* CaIn3Al (I4mm), at 2 GPa: MACE-MPA-0 (machine-learned potential) volume 25.8 Å3/atom
* Ir2 Ru1 Si2 (P-3m1): PET-MAD-S 1.6 (machine-learned potential) volume 14.0 Å3/atom
* Ba1 In1 Pt1 Sn2 (Imm2), biaxial ε∥ = -0.8%, (001) plane: SG4 volume 26.0 Å3/atom
* SrAgPtSi2 (I-4m2): DFT-PBEsol volume 18.7 Å3/atom
* full-Heusler TaFe2Al: mBEEF volume 12.4 Å3/atom
* Br1 Cd1 H1 O1 (P63mc), biaxial ε∥ = +4.5%, (0001) plane: vdW-DF2 volume 18.8 Å3/atom
* Hf4 In1 Rh1 (P4/mmm): hybrid DFT (HSE06) volume 20.5 Å3/atom
* NbRuPtCu (Pmmm): DFT (LDA) volume 13.8 Å3/atom